Calculated properties

Q: What does PBE give for Mg$_{2}$Ni$_{3}$P (#166)?
A: The density of states within about 0.2 eV of the Fermi level is 0.530 states/eV per atom.